Mo2Nb2Se5Te3 (Pm), neutral Se vacancy defect (site 5 of 5), supercell size: 24 atoms, reference: pure elements; r2SCAN+rVV10 (remark: doubtful: it includes the strain energy of another functional's geometry); E_form 2.72 eV
Co4GeSi3 (R3), neutral Co vacancy defect (next to 6 Co, 1 Ge and 6 Si), supercell size: 32 atoms, reference: pure elements; PBE; E_form 1.38 eV